Calculated properties

- Hg3SeTe2 [Imm2], (010) surface, 6.8 Å film: hybrid DFT (HSE06) electron affinity (EA) 4.04 eV